First-principles data

W3MoN4 (space group Pmn2_1, #31), neutral interstitial B, 32-atom simulation cell, with respect to the elemental phases / LAK (remark: doubtful: it includes the strain energy of another functional's geometry) / energy of formation 2.66 eV
HfSn2GeO8 (space group P-4m2), neutral O vacancy (next to 1 Ge and 2 Sn), 24-atom cell, from the pure elements / MS2 (remark: doubtful: it includes the strain energy of another functional's geometry) / energy of formation 4.30 eV
A-site-ordered spinel CuGaCr4S8, neutral Cu self-interstitial, 28-atom simulation cell, with respect to the elemental phases / SOGGA11 (remark: not the ground state; doubtful: it includes the strain energy of another functional's geometry) / energy of formation 1.29 eV
Hg3ZnS2Se2 (space group Cmm2, #35), neutral missing Zn atom, 32-atom simulation cell, with respect to the elemental phases / GGA-PBEsol / energy of formation 2.98 eV
V2W3N5 (space group Cm, #8), neutral interstitial O, 30-atom simulation cell, with respect to the elemental phases / HSE06 (remark: doubtful: it includes the strain energy of another functional's geometry) / energy of formation 4.72 eV
CaCuIn (space group P31m), neutral Cu vacancy (next to 3 Ca and 6 In), 27-atom cell, from the pure elements / GGA-PBEsol / energy of formation 0.40 eV
Y3Ir2Ga9 (space group C2/m, #12), neutral interstitial O, 28-atom simulation cell, with respect to the elemental phases / r²SCAN / energy of formation -2.38 eV
WMo3Se8 (space group Imm2), neutral Mo interstitial, 24-atom cell, from the pure elements / r²SCAN+rVV10 (remark: doubtful: the cells may differ in a second way, such as a distortion that only some of them made, so their differences needn't come from the stated change) / energy of formation 3.26 eV
AlB3N4 (space group P-43m, #215), neutral missing B atom, 32-atom simulation cell, with respect to the elemental phases / rSCAN (remark: doubtful: it includes the strain energy of another functional's geometry) / energy of formation 6.90 eV
Ir2CoAl4 (space group R-3m, #166), neutral missing Al atom (11-fold site), 28-atom simulation cell, with respect to the elemental phases / mBEEF (remark: doubtful: it includes the strain energy of another functional's geometry) / energy of formation 4.01 eV
SrBiVO5 (space group P-1, #2), neutral missing vanadium atom, 32-atom simulation cell, with respect to the elemental phases / r²SCAN (remark: doubtful: two programs disagree under PBEsol) / energy of formation 12.17 eV
BeAs2 (space group P2_1/c, #14), neutral As self-interstitial, 48-atom supercell, As-rich conditions / LDA (remark: doubtful: it includes the strain energy of another functional's geometry) / energy of formation 2.26 eV